DFT results

Within GGA-PBEsol, Ni2Al in I4/mmm (using the Pt2Al cell parameters) is found to have a density of states within about 0.2 eV of the Fermi level of 0.749 states/eV per atom, a mean Fermi velocity of 3.647 10⁵ m/s, a Drude plasma energy (mean over directions) of 4.912 eV, a Drude plasma energy (in the basal plane) of 4.826 eV, a Drude plasma energy (along c) of 5.079 eV and a resistivity times mean free path, ρλ (mean over directions) of 9.454 10⁻¹⁶ Ω m².
Within r²SCAN, Pb2FeWO6 in Fm-3m is found to have a density of states within about 0.2 eV of the Fermi level of 0.206 states/eV per atom, a spin polarisation near the Fermi level of -100 % and a largest spin moment on one atom of 3.795 μB.
LaYNi4In2 in P-6m2 was studied in HSE, where its density of states within about 0.2 eV of the Fermi level equals 0.450 states/eV per atom, its shear modulus (Hill average) equals 32.21 GPa, its Young's modulus (Hill average) equals 85.43 GPa, its elastic constant C11 equals 149.5 GPa, its elastic constant C12 equals 85.54 GPa and its elastic constant C13 equals 47.85 GPa.
AuAg3 in I4/mmm (-2% biaxial strain in the (001) plane) was studied in r2SCAN+D3(BJ)-ATM, where its density of states within about 0.2 eV of the Fermi level equals 0.245 states/eV per atom, its mean Fermi velocity equals 13.63 10⁵ m/s, its energy relative to the unstrained cell equals 4.907 meV/atom and its mean in-plane stress, positive in tension equals -2.276 GPa.
ZnYAl4 in Immm was studied in GGA-PBEsol, where its density of states within about 0.2 eV of the Fermi level equals 0.347 states/eV per atom, its shear modulus (Hill average) equals 36.22 GPa, its Young's modulus (Hill average) equals 93.77 GPa, its Drude plasma energy (mean over directions) equals 5.363 eV, its resistivity times mean free path, ρλ (mean over directions) equals 14.33 10⁻¹⁶ Ω m² and its Poisson's ratio (Hill average) equals 0.294.
Sc2GeO in P63/mmc was studied in MS-PBEl, where its density of states within about 0.2 eV of the Fermi level equals 0.470 states/eV per atom.
Ti2TaMoC4 in P2/m was studied in HSE, where its density of states within about 0.2 eV of the Fermi level equals 0.272 states/eV per atom.
DyIrSi3 in I4mm was studied in PBEsol+SOC, where its density of states within about 0.2 eV of the Fermi level equals 1.545 states/eV per atom, its largest spin moment on one atom equals 4.500 μB and its largest orbital moment on one atom, in size equals 2.847 μB. In the lab, it shows an ordered moment of 8.7 μB (for Dy, average moment, incommensurate modulated structure, 161Dy Mossbauer).
Hf3Rh in Fm-3m was studied in r²SCAN, where its density of states within about 0.2 eV of the Fermi level equals 1.220 states/eV per atom, its mean Fermi velocity equals 3.902 10⁵ m/s, its Drude plasma energy (mean over directions) equals 5.681 eV and its resistivity times mean free path, ρλ (mean over directions) equals 7.111 10⁻¹⁶ Ω m².
YMnSi in P4/nmm was studied in vdW-DF-cx, where its density of states within about 0.2 eV of the Fermi level equals 0.789 states/eV per atom, its spin polarisation near the Fermi level equals -39.11 % and its largest spin moment on one atom equals 2.129 μB.
LaNi2SbAs in Cmcm was studied in rev-vdW-DF2, where its density of states within about 0.2 eV of the Fermi level equals 0.412 states/eV per atom.
Within r²SCAN, Nb3W2Mo4 in P-3m1 (remark: doubtful) is found to have a density of states within about 0.2 eV of the Fermi level of 0.521 states/eV per atom.
Within HSEsol, NiSn in P63/mmc is found to have a density of states within about 0.2 eV of the Fermi level of 0.378 states/eV per atom and a mean Fermi velocity of 9.714 10⁵ m/s.
Within r²SCAN, γ′-TaCo3 ((111) in-plane biaxial strain of +2.4%) is found to have a density of states within about 0.2 eV of the Fermi level of 0.734 states/eV per atom, a mean Fermi velocity of 2.835 10⁵ m/s, an energy relative to the unstrained cell of 23.16 meV/atom and a mean in-plane stress, positive in tension of 12.54 GPa.
TaGeSe2 in P-6m2 was studied in LDA, where its density of states within about 0.2 eV of the Fermi level equals 0.427 states/eV per atom and its mean Fermi velocity equals 4.320 10⁵ m/s.
Within OFR2, Ni2B in I4/mcm (+1.2% axial strain in the [001] direction) is found to have a density of states within about 0.2 eV of the Fermi level of 0.593 states/eV per atom, an energy relative to the unstrained cell of 1.000 meV/atom and a uniaxial stress, positive in tension of 3.404 GPa.